DFT results

We ran N12 on tetragonal ordered Sc0.5Al0.5N in P4/mmm ((001) biaxial strain, ε = +0.8%) and found that its E(ε) − E(0) is 1.649 meV/atom and its mean in-plane normal stress in the tension-positive convention is 3.572 GPa.
We ran PET-OMat-S (machine-learned potential) on orthorhombic SrZrO3 in Pnma (+2% biaxial (001) strain at constant perpendicular cell length) and found that its E(ε) − E(0) is 11.56 meV/atom and its mean in-plane normal stress in the tension-positive convention is 6.253 GPa.
We ran PBEsol+D3(BJ) on MgLa2GeO6 in R-3 (+1% uniaxial strain along [11-20]) (remark: doubtful: the cells may differ in a second way, such as a distortion that only some of them made, so their differences needn't come from the stated change) and found that its E(ε) − E(0) is 0.036 meV/atom.
We ran r²SCAN on monoclinic Ag1 P2 in P2_1/c ((100) biaxial strain, ε = +1%) and found that its E(ε) − E(0) is 1.634 meV/atom and its mean in-plane normal stress in the tension-positive convention is 1.363 GPa.
When triclinic As1 Ga4 In2 N1 P4 in P1 ((100) biaxial strain, ε = -1%) is calculated with r²SCAN+rVV10, the E(ε) − E(0) is 2.049 meV/atom and the mean in-plane normal stress in the tension-positive convention is -1.631 GPa.
We ran LDA on tetragonal As1 Ga1 In2 P2 in I-4m2 ((001) biaxial strain, ε = +1.5%) and found that its E(ε) − E(0) is 3.235 meV/atom and its mean in-plane normal stress in the tension-positive convention is 1.402 GPa.
When tetragonal ordered Mg0.5Zn0.5O in I4_1/amd ((001) biaxial strain, ε = -2.25%) is calculated with WC, the E(ε) − E(0) is 10.30 meV/atom and the mean in-plane normal stress in the tension-positive convention is -7.737 GPa.
We ran PBEsol on chalcopyrite-type CuPN2 (-2.4% biaxial (110) strain at constant perpendicular cell length) and found that its E(ε) − E(0) is 19.77 meV/atom and its mean in-plane normal stress in the tension-positive convention is -14.70 GPa.
We ran rVV10 on CdI2-type SiS2 in P-3m1 ((0001) biaxial strain, ε = -1.5%) and found that its E(ε) − E(0) is 6.148 meV/atom and its mean in-plane normal stress in the tension-positive convention is -3.622 GPa.
We ran SevenNet-0 (machine-learned potential) on tetragonal Fe6 Ge1 Zn1 in P4/mmm ((001) biaxial strain, ε = -1.6%) and found that its E(ε) − E(0) is 2.814 meV/atom and its mean in-plane normal stress in the tension-positive convention is -2.391 GPa.
We ran r²SCAN on rhombohedral ordered Mg0.5Hg0.5S in R-3m ((0001) biaxial strain, ε = +1%) and found that its E(ε) − E(0) is 1.128 meV/atom and its mean in-plane normal stress in the tension-positive convention is 0.734 GPa.
We ran r²SCAN on monoclinic As1 Ba1 O8 P1 Zr1 in Cm ((001) biaxial strain, ε = -2.4%) and found that its E(ε) − E(0) is 6.948 meV/atom and its mean in-plane normal stress in the tension-positive convention is -3.034 GPa.
We ran r²SCAN+rVV10 on monoclinic O4 Sn3 in P2_1/c (+2% strain along [001], no Poisson relaxation) and found that its E(ε) − E(0) is 2.753 meV/atom and its uniaxial stress (+ tensile, − compressive) is 2.709 GPa.
When trigonal Al3 P2 Sb1 in P3m1 (-2.4% strain along [11-20], no Poisson relaxation) is calculated with PET-OMAD-S+D3(BJ) (machine-learned potential), the E(ε) − E(0) is 4.698 meV/atom and the uniaxial stress (+ tensile, − compressive) is -2.842 GPa.
When orthorhombic S2 Sc2 Te1 in Immm ((100) biaxial strain, ε = +3%) is calculated with r²SCAN, the E(ε) − E(0) is 16.02 meV/atom and the mean in-plane normal stress in the tension-positive convention is 3.298 GPa.
When monoclinic Br1 Cl1 H2 K4 in P2/m ((001) biaxial strain, ε = +3%) is calculated with PBEsol+D3, the E(ε) − E(0) is 3.501 meV/atom and the mean in-plane normal stress in the tension-positive convention is 0.661 GPa.